Task: estimate the r²SCAN+rVV10 result for SnScCuTe$_3$ (P2$_1$/m).
Answer: electron DOS effective mass 0.93 m0, conduction band effective density of states N$_c$ at 300 K 2.3e+19 per cm³, energy separation to the next conduction band 0.00 eV, hole effective mass m$_h$* 0.52 m0, hole DOS mass m$_{dh}$ 2.1 m0 and valence-band effective DOS at 300 K 7.4e+19 per cm³

Q: What does r²SCAN+U give for CuMgMn3O8 (C2/m, #12)?
A: The electron DOS effective mass is 4.2 m0, the conduction band effective density of states N$_c$ at 300 K is 2.2e+20 per cm³, the energy of the next same-spin conduction band above the lowest conduction band is 0.04 eV, the spin splitting between the conduction band edges is 0.51 eV, the hole effective mass m$_h$* is 2.7 m0 and the hole DOS mass m$_{dh}$ is 2.6 m0.

Q: What does DFT-r2SCAN give for CrAlMgS$_4$ (Imma)?
A: The electron DOS effective mass is 1.3 m0, the conduction band effective density of states N$_c$ at 300 K is 3.9e+19 per cm³, the energy of the next same-spin conduction band above the lowest conduction band is 0.00 eV, the hole effective mass m$_h$* is 1.4 m0, the hole DOS mass m$_{dh}$ is 4.7 m0 and the valence-band effective DOS at 300 K is 2.6e+20 per cm³.

Q: What does DFT-r2SCAN give for Zr$_4$YLa$_3$O$_{14}$ (R$\bar{3}$m)?
A: The electron DOS effective mass is 0.96 m0, the conduction band effective density of states N$_c$ at 300 K is 2.3e+19 per cm³, the energy separation to the next conduction band is 0.73 eV, the hole effective mass m$_h$* is 1.9 m0, the hole DOS mass m$_{dh}$ is 5.3 m0 and the valence-band effective DOS at 300 K is 3.1e+20 per cm³.

Q: What does r²SCAN+rVV10 give for HoAl3Cl12 (P3112, #151)?
A: The electron DOS effective mass is 12 m0, the conduction band effective density of states N$_c$ at 300 K is 1.1e+21 per cm³, the energy separation to the next conduction band is 0.00 eV, the hole effective mass m$_h$* is 37 m0, the hole DOS mass m$_{dh}$ is 14 m0 and the valence-band effective DOS at 300 K is 1.3e+21 per cm³.

Task: estimate the DFT-r2SCAN result for FeNa$_3$S$_3$ (P2$_1$/c).
Answer: electron DOS effective mass 18 m0, conduction band effective density of states N$_c$ at 300 K 1.9e+21 per cm³, energy of the next same-spin conduction band above the lowest conduction band 0.00 eV, hole effective mass m$_h$* 3.5 m0, hole DOS mass m$_{dh}$ 3.2 m0 and valence-band effective DOS at 300 K 1.4e+20 per cm³

Q: What does r²SCAN+rVV10 give for S (P3$_1$21)?
A: The electron DOS effective mass is 1.7 m0, the conduction band effective density of states N$_c$ at 300 K is 5.6e+19 per cm³, the energy separation to the next conduction band is 0.12 eV, the hole effective mass m$_h$* is 0.90 m0, the hole DOS mass m$_{dh}$ is 2.2 m0 and the valence-band effective DOS at 300 K is 8.5e+19 per cm³.

Task: estimate the DFT-r2SCAN result for GaFeDy$_3$Se$_7$ (P6$_3$).
Answer: electron DOS effective mass 7.0 m0, conduction band effective density of states N$_c$ at 300 K 4.6e+20 per cm³, energy of the next same-spin conduction band above the lowest conduction band 0.20 eV, hole effective mass m$_h$* 3.3 m0, hole DOS mass m$_{dh}$ 3.0 m0 and valence-band effective DOS at 300 K 1.3e+20 per cm³

Q: What does DFT-r2SCAN give for GaTi2V2Se8 (Imm2)?
A: The electron DOS effective mass is 0.91 m0, the conduction band effective density of states N$_c$ at 300 K is 2.2e+19 per cm³, the energy of the next same-spin conduction band above the lowest conduction band is 0.23 eV, the hole effective mass m$_h$* is 4.4 m0, the hole DOS mass m$_{dh}$ is 5.0 m0 and the valence-band effective DOS at 300 K is 2.8e+20 per cm³.

Q: What does DFT-r2SCAN give for ordered Cs$_{1.5}$Na$_{0.5}$WO$_4$ (P$\bar{3}$m1)?
A: The electron DOS effective mass is 5.4 m0, the conduction band effective density of states N$_c$ at 300 K is 3.2e+20 per cm³, the energy separation to the next conduction band is 0.00 eV, the hole effective mass m$_h$* is 9.2 m0, the hole DOS mass m$_{dh}$ is 11 m0 and the valence-band effective DOS at 300 K is 9.5e+20 per cm³.

Task: estimate the r²SCAN+rVV10 result for C$_8$H$_{13}$F$_2$N$_3$O$_3$S (P2$_1$).
Answer: electron DOS effective mass 8.3 m0, conduction band effective density of states N$_c$ at 300 K 6e+20 per cm³, energy separation to the next conduction band 0.00 eV, hole effective mass m$_h$* 5.9 m0, hole DOS mass m$_{dh}$ 7.2 m0 and valence-band effective DOS at 300 K 4.9e+20 per cm³

Task: estimate the DFT-r2SCAN result for NaN$_4$H$_{12}$B (Cc).
Answer: electron DOS effective mass 2.3 m0, conduction band effective density of states N$_c$ at 300 K 8.5e+19 per cm³, energy separation to the next conduction band 0.22 eV, hole effective mass m$_h$* 11 m0, hole DOS mass m$_{dh}$ 13 m0 and valence-band effective DOS at 300 K 1.2e+21 per cm³

Task: estimate the r²SCAN+rVV10 result for Tl$_5$SbS$_4$Cl$_2$ (Amm2).
Answer: electron DOS effective mass 0.64 m0, conduction band effective density of states N$_c$ at 300 K 1.3e+19 per cm³, energy separation to the next conduction band 0.99 eV, hole effective mass m$_h$* 0.58 m0, hole DOS mass m$_{dh}$ 0.72 m0 and valence-band effective DOS at 300 K 1.5e+19 per cm³

Q: What does r²SCAN+rVV10 give for Cu$_2$AgCsI$_4$ (I222)?
A: The electron DOS effective mass is 0.42 m0, the conduction band effective density of states N$_c$ at 300 K is 6.9e+18 per cm³, the energy separation to the next conduction band is 0.69 eV, the hole effective mass m$_h$* is 2.1 m0, the hole DOS mass m$_{dh}$ is 2.1 m0 and the valence-band effective DOS at 300 K is 7.9e+19 per cm³.

Q: What does DFT-r2SCAN give for HgBa$_2$O$_3$ (R$\bar{3}$m)?
A: The electron DOS effective mass is 3.3 m0, the conduction band effective density of states N$_c$ at 300 K is 1.5e+20 per cm³, the energy separation to the next conduction band is 1.00 eV, the hole effective mass m$_h$* is 3.4 m0, the hole DOS mass m$_{dh}$ is 7.9 m0 and the valence-band effective DOS at 300 K is 5.6e+20 per cm³.

Q: What does r²SCAN+rVV10 give for CsYSeO$_3$Cl$_2$ (P2$_1$/c)?
A: The electron DOS effective mass is 8.5 m0, the conduction band effective density of states N$_c$ at 300 K is 6.2e+20 per cm³, the energy separation to the next conduction band is 0.00 eV, the hole effective mass m$_h$* is 11 m0, the hole DOS mass m$_{dh}$ is 13 m0 and the valence-band effective DOS at 300 K is 1.2e+21 per cm³.

Task: estimate the r²SCAN+rVV10 result for C$_{18}$H$_{13}$Br$_2$Cl (C2).
Answer: electron DOS effective mass 6.5 m0, conduction band effective density of states N$_c$ at 300 K 4.1e+20 per cm³, energy separation to the next conduction band 0.00 eV, hole effective mass m$_h$* 4.3 m0, hole DOS mass m$_{dh}$ 5.1 m0 and valence-band effective DOS at 300 K 2.9e+20 per cm³

Q: What does r²SCAN+rVV10 give for InKSe$_2$ (C2/c)?
A: The electron DOS effective mass is 0.25 m0, the conduction band effective density of states N$_c$ at 300 K is 3.1e+18 per cm³, the energy separation to the next conduction band is 0.55 eV, the hole effective mass m$_h$* is 2.3 m0, the hole DOS mass m$_{dh}$ is 5.6 m0 and the valence-band effective DOS at 300 K is 3.3e+20 per cm³.

Q: What does DFT-r2SCAN give for LiKSeF$_6$ (P312)?
A: The electron DOS effective mass is 1.8 m0, the conduction band effective density of states N$_c$ at 300 K is 6.3e+19 per cm³, the energy separation to the next conduction band is 0.61 eV, the hole effective mass m$_h$* is 22 m0, the hole DOS mass m$_{dh}$ is 28 m0 and the valence-band effective DOS at 300 K is 3.6e+21 per cm³.

Task: estimate the r²SCAN+rVV10 result for MgErKCl$_6$ (P$\bar{3}$1c).
Answer: electron DOS effective mass 6.4 m0, conduction band effective density of states N$_c$ at 300 K 4.1e+20 per cm³, energy separation to the next conduction band 0.00 eV, hole effective mass m$_h$* 7.0 m0, hole DOS mass m$_{dh}$ 13 m0 and valence-band effective DOS at 300 K 1.1e+21 per cm³

Task: estimate the r²SCAN+U result for Na2CoHfF8 (Cmmm, #65).
Answer: electron DOS effective mass 23 m0, conduction band effective density of states N$_c$ at 300 K 2.8e+21 per cm³, energy of the next same-spin conduction band above the lowest conduction band 0.38 eV, spin splitting between the conduction band edges 0.80 eV, hole DOS mass m$_{dh}$ 22 m0 and valence-band effective DOS at 300 K 2.7e+21 per cm³

Task: estimate the DFT-r2SCAN result for SrTlF$_3$ (R3c).
Answer: electron DOS effective mass 1.3 m0, conduction band effective density of states N$_c$ at 300 K 3.6e+19 per cm³, energy separation to the next conduction band 0.85 eV, hole effective mass m$_h$* 4.5 m0, hole DOS mass m$_{dh}$ 12 m0 and valence-band effective DOS at 300 K 1.1e+21 per cm³

Q: What does DFT-r2SCAN give for PbNa$_2$F$_4$ (Fd$\bar{3}$m)?
A: The electron DOS effective mass is 7.4 m0, the conduction band effective density of states N$_c$ at 300 K is 5e+20 per cm³, the energy separation to the next conduction band is 0.10 eV, the hole effective mass m$_h$* is 5.3 m0, the hole DOS mass m$_{dh}$ is 22 m0 and the valence-band effective DOS at 300 K is 2.5e+21 per cm³.

Task: estimate the r²SCAN+U+rVV10 result for MnCs$_3$Cl$_7$ (P4/mbm).
Answer: electron DOS effective mass 7.6 m0, conduction band effective density of states N$_c$ at 300 K 5.2e+20 per cm³, energy of the next same-spin conduction band above the lowest conduction band 0.00 eV, spin splitting between the conduction band edges 1.69 eV, hole effective mass m$_h$* 4.0 m0 and hole DOS mass m$_{dh}$ 17 m0

Q: What does DFT-r2SCAN give for CsRbTcF6 (P-31c, #163)?
A: The electron DOS effective mass is 21 m0, the conduction band effective density of states N$_c$ at 300 K is 2.4e+21 per cm³, the energy of the next same-spin conduction band above the lowest conduction band is 0.00 eV, the spin splitting between the conduction band edges is 1.38 eV, the hole DOS mass m$_{dh}$ is 21 m0 and the valence-band effective DOS at 300 K is 2.3e+21 per cm³.

Q: What does DFT-r2SCAN give for CaSbO$_2$I (P2$_1$/m)?
A: The electron DOS effective mass is 2.7 m0, the conduction band effective density of states N$_c$ at 300 K is 1.1e+20 per cm³, the energy separation to the next conduction band is 0.40 eV, the hole effective mass m$_h$* is 0.97 m0, the hole DOS mass m$_{dh}$ is 1.6 m0 and the valence-band effective DOS at 300 K is 5.1e+19 per cm³.

Q: What does r²SCAN+rVV10 give for CsBiIn2Cl6 (R3)?
A: The electron DOS effective mass is 1.7 m0, the conduction band effective density of states N$_c$ at 300 K is 5.5e+19 per cm³, the energy separation to the next conduction band is 0.63 eV, the hole effective mass m$_h$* is 4.6 m0, the hole DOS mass m$_{dh}$ is 6.8 m0 and the valence-band effective DOS at 300 K is 4.5e+20 per cm³.

Q: What does r²SCAN+rVV10 give for Ga$_2$InKBr$_8$ (P$\bar{3}$)?
A: The electron DOS effective mass is 0.45 m0, the conduction band effective density of states N$_c$ at 300 K is 7.6e+18 per cm³, the energy separation to the next conduction band is 0.69 eV, the hole effective mass m$_h$* is 1.7 m0, the hole DOS mass m$_{dh}$ is 3.8 m0 and the valence-band effective DOS at 300 K is 1.9e+20 per cm³.

Q: What does r²SCAN+U give for NiCaBaF$_6$ (P$\bar{3}$1c)?
A: The electron DOS effective mass is 21 m0, the conduction band effective density of states N$_c$ at 300 K is 2.3e+21 per cm³, the energy of the next same-spin conduction band above the lowest conduction band is 0.00 eV, the spin splitting between the conduction band edges is 0.35 eV, the hole DOS mass m$_{dh}$ is 37 m0 and the valence-band effective DOS at 300 K is 5.6e+21 per cm³.

Task: estimate the DFT-r2SCAN result for AmK$_5$O$_5$ (C2/m).
Answer: electron DOS effective mass 11 m0, conduction band effective density of states N$_c$ at 300 K 9.8e+20 per cm³, energy of the next same-spin conduction band above the lowest conduction band 0.55 eV, hole DOS mass m$_{dh}$ 24 m0, valence-band effective DOS at 300 K 2.9e+21 per cm³ and spacing between the uppermost valence band and the next one of like spin 0.24 eV

Q: What does r²SCAN+rVV10 give for C15H10Cl2N2O2 (P-1)?
A: The electron DOS effective mass is 6.3 m0, the conduction band effective density of states N$_c$ at 300 K is 4e+20 per cm³, the energy separation to the next conduction band is 0.00 eV, the hole effective mass m$_h$* is 3.7 m0, the hole DOS mass m$_{dh}$ is 7.5 m0 and the valence-band effective DOS at 300 K is 5.2e+20 per cm³.

Task: estimate the r²SCAN+rVV10 result for Cs2USe3 (C2/m).
Answer: electron DOS effective mass 12 m0, conduction band effective density of states N$_c$ at 300 K 1e+21 per cm³, energy of the next same-spin conduction band above the lowest conduction band 0.04 eV, hole effective mass m$_h$* 10 m0, hole DOS mass m$_{dh}$ 9.2 m0 and valence-band effective DOS at 300 K 7e+20 per cm³